DFT results

According to MACE-MPA-0 (machine-learned potential), RuFe2Pd [P4/mmm] (remark: not the ground state) has a bulk modulus of 167 GPa.
According to DFT (PBEsol), Ba2ZnTeO6 [Fm-3m] (+1% biaxial strain in the (001) plane) (remark: doubtful) has a hole mass (harmonic mean over directions) of 1.127 m_e.